- intermetallic Y$_{4}$Ru$_{2}$Rh (R$\bar{3}$m, #166): DFT (r2SCAN) states at the Fermi level per eV per atom of its element (Y 4d) 0.50, states at the Fermi level per eV per atom of its element (Ru 4d) 0.45, states at the Fermi level per eV per atom of its element (Rh 4d) 0.39
- intermetallic AgGa$_{6}$Al$_{12}$ (R$\bar{3}$, #148): DFT (r2SCAN) (remark: metallic, and in good metals electrons carry most of the heat) bulk over shear modulus 6.43, longitudinal sound speed 4.49 km/s, transverse sound speed 1.61 km/s, mean sound speed 1.83 km/s, Debye temperature 210 K, minimum lattice thermal conductivity 0.64 W/(m K)
- Rb2UTe3 (C2/m, #12): r2SCAN+rVV10 formation energy -1.21 eV per atom
- Sr$_{3}$Lu$_{4}$O$_{9}$ (strontium lutetium oxide) (R3, #146): DFT (r2SCAN) hole mass (in the ab plane) 6.4 m_e, hole mass (along c) 1.4 m_e